Compound & Symmetry & System & Theory & Remark & Result \\
\hline
GaP & - & substitutional oxygen impurity at the phosphorus site adjacent to a substitutional zinc impurity at the gallium site, net spin 0 μB at charge 0 and 1 μB at charge -1 & HSE06 hybrid DFT & one charge is never the lowest (negative U); such values missed their lab check & energy released on relaxing charge state 0 from the equilibrium geometry of charge state -1 to its own 0.71 eV; energy released on relaxing charge state -1 from the equilibrium geometry of charge state 0 to its own 0.13 eV \\
monoclinic HfO$_2$ & #14 & substitutional nitrogen impurity at the oxygen site, on the O site with 3 Hf neighbours at a mean 2.08 Å, net spin 1 μB at charge 0 and 0 μB at charge -1, in a metastable form at charge -1 & HSE06 hybrid DFT & one charge is never the lowest (negative U); such values missed their lab check & energy released on relaxing charge state 0 from the equilibrium geometry of charge state -1 to its own 1.16 eV; Huang–Rhys factor in charge state 0, starting from the geometry of charge state -1 33; effective phonon energy ħΩ in charge state 0, along the 0/-1 configuration coordinate 30 meV; energy released on relaxing charge state -1 from the equilibrium geometry of charge state 0 to its own 1.18 eV; Huang–Rhys factor in charge state -1, starting from the geometry of charge state 0 32; effective phonon energy ħΩ in charge state -1, along the 0/-1 configuration coordinate 32 meV \\
GaN & - & fluorine interstitial defect, net spin 1 μB at charge 0 and 0 μB at charge -1 & HISS & one charge is never the lowest (negative U); from an extrapolated curve; such values missed their lab check & energy released on relaxing charge state 0 from the equilibrium geometry of charge state -1 to its own 1.64 eV; Huang–Rhys factor in charge state 0, starting from the geometry of charge state -1 72 \\
diamond cubic Si & Fd-3m & C on Si's site next to interstitial Cu, net spin 0 μB at charge +1 and 1 μB at charge 0 & DD-r2SCAN & one charge is never the lowest (negative U); the pair isn't bound at some charges; such values missed their lab check & energy released on relaxing charge state +1 from the equilibrium geometry of charge state 0 to its own 0.03 eV; Huang–Rhys factor in charge state +1, starting from the geometry of charge state 0 1.0; effective phonon energy ħΩ in charge state +1, along the +1/0 configuration coordinate 34 meV; energy released on relaxing charge state 0 from the equilibrium geometry of charge state +1 to its own 0.03 eV; Huang–Rhys factor in charge state 0, starting from the geometry of charge state +1 0.93; effective phonon energy ħΩ in charge state 0, along the +1/0 configuration coordinate 32 meV \\
4H-SiC & - & cobalt interstitial defect, net spin 2 μB at charge +1 and 1 μB at charge 0, in a metastable form at charge 0 & r2SCAN meta-GGA & one charge is never the lowest (negative U); from an extrapolated curve; such values missed their lab check & energy released on relaxing charge state 0 from the equilibrium geometry of charge state +1 to its own 1.01 eV \\
quartz (SiO$_2$) & #154 & silicon self-interstitial, net spin 0 μB at charge +4 and 1 μB at charge +3, in a metastable form at charge +3 & r2SCAN meta-GGA & one charge is never the lowest (negative U); an unsure charge correction; such values missed their lab check & energy released on relaxing charge state +4 from the equilibrium geometry of charge state +3 to its own 3.32 eV \\
beta-Ga$_2$O$_3$ & - & substitutional carbon impurity at the oxygen site, on the O site with 3 Ga neighbours at a mean 1.87 Å, net spin 0 μB at charge +2 and 1 μB at charge +1, in a metastable form at charge +2 & r2SCAN meta-GGA & one charge is never the lowest (negative U); a lower electronic state was found; such values missed their lab check & energy released on relaxing charge state +2 from the equilibrium geometry of charge state +1 to its own 1.11 eV; Huang–Rhys factor in charge state +2, starting from the geometry of charge state +1 32; effective phonon energy ħΩ in charge state +2, along the +2/+1 configuration coordinate 28 meV; energy released on relaxing charge state +1 from the equilibrium geometry of charge state +2 to its own 1.49 eV; Huang–Rhys factor in charge state +1, starting from the geometry of charge state +2 42; effective phonon energy ħΩ in charge state +1, along the +2/+1 configuration coordinate 31 meV \\
zincblende Si$_{0.5}$Ge$_{0.5}$ & #216 & substitutional selenium impurity at the silicon site, an ordered alloy, net spin 1 μB at charge +1 and 0 μB at charge 0 & HISS & such values missed their lab check & energy released on relaxing charge state +1 from the equilibrium geometry of charge state 0 to its own 0.03 eV; Huang–Rhys factor in charge state +1, starting from the geometry of charge state 0 0.91; effective phonon energy ħΩ in charge state +1, along the +1/0 configuration coordinate 28 meV; energy released on relaxing charge state 0 from the equilibrium geometry of charge state +1 to its own 0.03 eV; Huang–Rhys factor in charge state 0, starting from the geometry of charge state +1 0.90; effective phonon energy ħΩ in charge state 0, along the +1/0 configuration coordinate 28 meV \\
wurtzite AlN & P63mc & Ge on N's site, net spin 3 μB at charge +2 and 2 μB at charge +1 & HISS & such values missed their lab check & energy released on relaxing charge state +2 from the equilibrium geometry of charge state +1 to its own 0.79 eV; Huang–Rhys factor in charge state +2, starting from the geometry of charge state +1 16; effective phonon energy ħΩ in charge state +2, along the +2/+1 configuration coordinate 40 meV; energy released on relaxing charge state +1 from the equilibrium geometry of charge state +2 to its own 0.83 eV; Huang–Rhys factor in charge state +1, starting from the geometry of charge state +2 17; effective phonon energy ħΩ in charge state +1, along the +2/+1 configuration coordinate 41 meV \\
α-Al$_2$O$_3$ & - & substitutional yttrium impurity at the aluminum site, net spin 1 μB at charge +1 and 0 μB at charge 0 & HSE06 hybrid DFT & from an extrapolated curve; such values missed their lab check & energy released on relaxing charge state +1 from the equilibrium geometry of charge state 0 to its own 1.28 eV; Huang–Rhys factor in charge state +1, starting from the geometry of charge state 0 23 \\
Si$_2$N$_2$O & #36 & hydrogen interstitial defect, net spin 0 μB at charge +1 and 1 μB at charge 0 & r2SCAN meta-GGA & a lower electronic state was found; one charge is never the lowest (negative U); from an extrapolated curve; such values missed their lab check & energy released on relaxing charge state 0 from the equilibrium geometry of charge state +1 to its own 2.99 eV \\
Ge & - & manganese substitutional, net spin 3 μB at charge 0 and 4 μB at charge -1 & HSE06 hybrid DFT & may be a broken-symmetry spin state; such values missed their lab check & energy released on relaxing charge state 0 from the equilibrium geometry of charge state -1 to its own 0.03 eV; Huang–Rhys factor in charge state 0, starting from the geometry of charge state -1 4.7; effective phonon energy ħΩ in charge state 0, along the 0/-1 configuration coordinate 7 meV; energy released on relaxing charge state -1 from the equilibrium geometry of charge state 0 to its own 0.05 eV; Huang–Rhys factor in charge state -1, starting from the geometry of charge state 0 5.0; effective phonon energy ħΩ in charge state -1, along the 0/-1 configuration coordinate 10 meV \\